Simulation summary

At the HSE06 level, a (001) slab of monoclinic Co(OH)2 (C2/m) (terminated by H over O, from the bulk band edges) shows a conduction band minimum below the vacuum level of -0.41 eV.
At the r2SCAN level, a (210) slab of antiperovskite Ca3SnO (terminated by CaSn over Ca2O, from the bulk band edges) shows a conduction band minimum below the vacuum level of 2.96 eV.